First-principles data

## ZrCu2Si2 (I4/mmm, No. 139), (100) slab, 5.6 Å thick layer
GGA-PBEsol results
remark: doubtful
density of states within about 0.2 eV of the Fermi level: 0.392 states/eV per atom

## Au4Ag5In, (100) film, about 7 Å thick (on the ordered crystal's own axes)
HSE results
remark: doubtful
density of states within about 0.2 eV of the Fermi level: 0.173 states/eV per atom

## Pd2AsTe (P2_1/c, No. 14), (010) slab, 12.9 Å thick layer
GGA-PBEsol results
density of states within about 0.2 eV of the Fermi level: 0.528 states/eV per atom

## Sr2ZnGa2 (C2/m, No. 12), (010) slab, 7.1 Å thick layer
HSE12 results
density of states within about 0.2 eV of the Fermi level: 0.450 states/eV per atom

## CaAuZn3 (Cmcm, No. 63), (110) slab, 20.5 Å thick layer
LDA results
density of states within about 0.2 eV of the Fermi level: 0.467 states/eV per atom

## Y5HfP6 (C2/m, No. 12), (010) slab, 17.6 Å thick layer
LDA results
density of states within about 0.2 eV of the Fermi level: 0.199 states/eV per atom

## Mg2Ir3Zn6 (C2/m), (100) surface, 8.6 Å film
r²SCAN results
density of states within about 0.2 eV of the Fermi level: 0.451 states/eV per atom

## YAuCuSi2 (I-4m2), (100) surface, 12.1 Å film
HSE results
remark: doubtful
density of states within about 0.2 eV of the Fermi level: 0.227 states/eV per atom

## MgScCu2 (P63/mmc), (10-10) surface, 7.6 Å film
GGA-PBEsol results
density of states within about 0.2 eV of the Fermi level: 0.715 states/eV per atom

## VMo2B2 (P4/mbm, No. 127), (101) slab, 8.2 Å thick layer
r2SCAN+SOC results
density of states within about 0.2 eV of the Fermi level: 0.487 states/eV per atom

## Y2Hf2Ir3 (R-3m, No. 166), (10-11) slab, 7.8 Å thick layer
r²SCAN results
density of states within about 0.2 eV of the Fermi level: 0.741 states/eV per atom

## LiMnIrO6 (P312)
r²SCAN results
remark: doubtful
density of states within about 0.2 eV of the Fermi level: 0.385 states/eV per atom
spin polarisation near the Fermi level: -97.54 %
largest spin moment on one atom: 2.461 μB

## Au2Cu3InSn6 (R-3, No. 148), (11-20) slab, 11.2 Å thick layer
GGA-PBEsol results
density of states within about 0.2 eV of the Fermi level: 0.350 states/eV per atom

## TiCo6Si6 (P6/mmm), (10-11) surface, 10.9 Å film
GGA-PBEsol results
density of states within about 0.2 eV of the Fermi level: 0.682 states/eV per atom
largest spin moment on one atom: 0.000 μB

## Ti5As2S (Pbam, No. 55), (010) slab, 15.1 Å thick layer
rMS-RPBEl results
density of states within about 0.2 eV of the Fermi level: 0.707 states/eV per atom

## TiWB2 (Pmc2_1, No. 26)
MS-PBEl results
density of states within about 0.2 eV of the Fermi level: 0.183 states/eV per atom

## FePt4Pd4 (I4/mmm, No. 139), (110) slab, 11.6 Å thick layer
vdW-DF-cx results
density of states within about 0.2 eV of the Fermi level: 1.130 states/eV per atom
spin polarisation near the Fermi level: -6.52 %
largest spin moment on one atom: 3.243 μB

## HfRhAs (Pnma), (001) surface, 11.3 Å film
HSE12s results
density of states within about 0.2 eV of the Fermi level: 0.248 states/eV per atom

## NaCl-type AmP, (001) slab, 11.3 Å thick layer
SCAN+rVV10 results
density of states within about 0.2 eV of the Fermi level: 1.578 states/eV per atom
spin polarisation near the Fermi level: 99.96 %
largest spin moment on one atom: 6.289 μB

## WB2 (R-3m, No. 166), (11-20) slab, 9.0 Å thick layer
BLYP results
density of states within about 0.2 eV of the Fermi level: 0.396 states/eV per atom

## Sn4PSe3 (I4/mmm, No. 139), (100) slab, 8.7 Å thick layer
r²SCAN results
density of states within about 0.2 eV of the Fermi level: 0.260 states/eV per atom

## W5Mo3 (R32), (10-10) surface, 10.2 Å film
r²SCAN results
density of states within about 0.2 eV of the Fermi level: 0.783 states/eV per atom

## Y3PdCu2 (P4/mmm, No. 123), (110) slab, 7.3 Å thick layer
rVV10 results
density of states within about 0.2 eV of the Fermi level: 0.869 states/eV per atom

## Ag4Al5 (P-1, No. 2), (100) slab, 4.0 Å thick layer
r²SCAN results
density of states within about 0.2 eV of the Fermi level: 0.476 states/eV per atom

## Fe4Co3Pd (I41/amd), (110) surface, 8.1 Å film
GGA-PBEsol results
density of states within about 0.2 eV of the Fermi level: 0.767 states/eV per atom
spin polarisation near the Fermi level: -61.36 %
largest spin moment on one atom: 3.020 μB

## HfTa3Si2 (Fmm2), (110) surface, 8.8 Å film
AM05 results
density of states within about 0.2 eV of the Fermi level: 0.612 states/eV per atom

## HfZr4Zn (P4/mmm, No. 123)
LDA results
density of states within about 0.2 eV of the Fermi level: 1.337 states/eV per atom

## CaMgAuIn (C2/m)
PBEsol+D3(BJ) results
density of states within about 0.2 eV of the Fermi level: 0.444 states/eV per atom

## V9Ir (C2/m), (100) surface, 12.0 Å film
HSE results
density of states within about 0.2 eV of the Fermi level: 0.856 states/eV per atom

## Hf2TiGe2 (P4/mbm)
r²SCAN results
density of states within about 0.2 eV of the Fermi level: 0.703 states/eV per atom

## WCrB (Immm, No. 71)
HSE results
density of states within about 0.2 eV of the Fermi level: 0.380 states/eV per atom

## ZrIn3 (I4/mmm, No. 139), (100) slab, 10.6 Å thick layer
MS-B86bl results
density of states within about 0.2 eV of the Fermi level: 0.717 states/eV per atom